Simulation summary

Mn2FeAl intermetallic (Pmma), (001) slab, slab: large; r2SCAN; Ead of N using r²SCAN -1.29 eV; Ead of O using r²SCAN -1.07 eV; r²SCAN adsorption energy difference ΔE_N* − ΔE_O* -0.22 eV
ordered Hf2.5Zr0.5S4 (Cm); revTPSS; formation enthalpy -1.58 eV/atom
tungsten ruthenium nitride W2RuN (P-6m2); r2SCAN; bulk elastic modulus 364 GPa
scandium indium hafnium nitride Sc2InHf2N3 (P63/mmc); r2SCAN; magnetic moment 0.00 μ_B/atom
hafnium tantalum carbide HfTa2C (R-3m); r2SCAN; formation enthalpy -0.42 eV/atom
lithium fluoride; r²SCAN+rVV10; density ρ 2.75 g/cm3; decomposition energy ΔEd (compound minus competing phases) -767 meV/atom; E_coh per atom 4.46 eV/atom; vs measured: density = 2.64 g/cm³ (NaCl type), cohesive energy = 852 kJ/mol (atomization energy of the solid, per formula unit)
C54 TiGe2 (Fddd), (100) surface; PBEsol; vacuum work function 4.58 eV
PtGe2Te2I2Cl2 (P-3m1), Cu_Ge; the study of a defect (r²SCAN+rVV10, against HSE06's band edges); defect formation energy E_f (EF at midgap, most favorable chemical potentials) -0.99 eV
strontium tin sulfide SrSnS2 (R-3m); r²SCAN+rVV10; formation enthalpy -1.41 eV/atom
Be4Te3Se (I-42m), (103) surface; r²SCAN+rVV10; surface energy 0.79 J m⁻²
iron cobalt gallium telluride Fe18CoGa4Te4 (P4/mmm); r2SCAN; formation enthalpy -0.03 eV/atom
Na3BN2 (P21/c), (10-2) slab; r2SCAN; surface energy 0.58 J m⁻²
La2In3Bi3 intermetallic (Pmmm); r²SCAN+rVV10; bulk elastic modulus 55 GPa
La4O4(O2)3 (C2/m); r2SCAN; shear modulus 17 GPa; elastic modulus 46 GPa
CrFe2Pt4 intermetallic (P4/mmm); r2SCAN; formation enthalpy -0.36 eV/atom
barium orthotitanate (I4/mmm), (001) slab; r2SCAN; VBM depth below vacuum 3.37 eV
ordered ZnSe0.2S0.8 (I-4m2); r2SCAN; electron effective mass for density of states calculations 0.18 m_0; hole DOS mass 1.79 m_0; minimum energy separation to the next conduction band for states near the CBM 1.11 eV; electron effective mass in the lightest direction 0.19 m_0; m*e along the heaviest axis 0.19 m_0; abs(Ec↑ − Ec↓) 0.00 eV
mercury beryllium telluride HgBe2Te3 (I-4m2); r²SCAN+rVV10; density ρ 6.38 g/cm3; decomposition energy ΔEd (compound minus competing phases) 48 meV/atom; E_coh per atom 2.98 eV/atom
tantalum vanadium oxide TaVO5 (Pnma); HSE06; theoretical smallest valence-to-conduction band separation at the same k-point 3.57 eV
lanthanum oxybromide (I4/mmm), (001) slab; r2SCAN; VBM depth below vacuum 7.48 eV
sodium antimonite (Ccc2); r2SCAN; formation enthalpy -1.57 eV/atom
CaSi4O9 (P21); r2SCAN; magnetic moment 0.00 μ_B/atom
manganese iron arsenide MnFeAs (P-62m); r2SCAN; bulk elastic modulus 85 GPa
AlZn2SiPSe4 (C222); r2SCAN; volume per atom 22.5 Å³ per atom
M-yttrium tantalate; r2SCAN; density ρ 7.53 g/cm3; decomposition energy ΔEd (compound minus competing phases) -60 meV/atom; E_coh per atom 7.44 eV/atom; vs measured: YTaO4 (phase not stated): density = 7.5 g/cm³ (Nb-activated phosphor)
lithium nickel oxide Li2Ni23O24 (P2/m), gap: HSE06, wavelength: 589, thickness: 500; r²SCAN+U with independent particles and HSE06's gap, where absorption reaches 1 per μm (remark: by direct transitions alone, 0.47 eV above the indirect gap); optical absorption edge taken at α = 1 μm⁻¹ 4.87 eV
LiRuAlSi (F-43m); HSE06; theoretical band gap Eg 0.00 eV
AlMn3BiBaO7 (P31c); HSE06; volume per atom 14.6 Å³ per atom
CrGaSiO5 (Pnnm); r2SCAN; theoretical band gap Eg 2.84 eV
chalcopyrite lithium indium telluride, Sb_Te; r²SCAN+rVV10, against HSE06's band edges; position of the defect's donor level below E_CBM 1.89 eV; acceptor ionization energy 0.98 eV; deepest defect energy level (above the VBM or below the CBM, whichever is closer) 0.98 eV; acceptor PL peak energy 1.02 eV; defect capture barrier Eb (classical) 0.82 eV
Hf4C3O (Pm-3m); r2SCAN; bulk elastic modulus 250 GPa
erbium rhodium germanide Er3Rh2Ge3 (Cmcm); r2SCAN; formation enthalpy -1.05 eV/atom